DFT results

According to HSE06 ΔSCF on r2SCAN geometries, the nearest metal to an H on metal at an O vacancy holding one H (charge -1; with two electrons trapped on metals) in amorphous-phase In2O3 (remark: not checked against measurements; a learned potential made the glass; most sites may ionize in a larger cell; some sites aren't minima in HSE06; some sites include a lasting rearrangement of the glass; most sites are probably less stable than at charge +1) has a 1σ of the In 3d CLS (N = 9 sites with In as that atom) of 0.22 eV.